First-principles data

trigonal Al2BaGe2La (#164), aluminum-site nickel (NiAl), substituted fraction x = 1/8
functional: vdW-DF-cx
remark: doubtful: it includes the strain energy of another functional's geometry
substitution energy: -0.05 eV

hexagonal P3Ti5 (#193), titanium-site vanadium (5-fold site), substituted fraction x = 1/20
functional: r²SCAN
substitution energy: 0.81 eV

ordered HfS1.5Se0.5, selenium-site phosphorus (PSe) in a sheet, substituted fraction x = 1/6
functional: r²SCAN
remark: doubtful
substitution energy: 2.53 eV

As2Ge2Sr, neutral missing arsenic atom (VAs) in a sheet, 35-atom simulation cell
functional: GGA-PBEsol
remark: doubtful: the moment doesn't fit the electron count, so bands are partly filled on this k-mesh
theoretical widest gap near the Fermi level: 0.231 eV
theoretical gap between filled and empty levels: 0.000 eV